Computed values

We ran PBE+D3(BJ) on Mg3Si2GeP6 (space group P31m) (remark: doubtful: the average over energy may be far from the value at the Fermi level itself, and can even change the other way) and found that its DOS within ~0.4 eV of E_F is 0.205 states/eV per atom.

We ran RPBE on Al2Zr4SbP (space group Pm) and found that its DOS within ~0.4 eV of E_F is 0.396 states/eV per atom.